First-principles data

r²SCAN+rVV10 gives BaZnCl₄ (Pnna) (T = 300 K) a median free path (heat carriers) of 8.5 nm, a median speed (heat carriers) of 1.6 km/s and a median lifetime (heat carriers) of 5.1 ps.

r2SCAN gives La3FeInS7 (P63) (at 300 K) a median free path (heat carriers) of 17 nm, a median speed (heat carriers) of 2.0 km/s and a median lifetime (heat carriers) of 7.5 ps.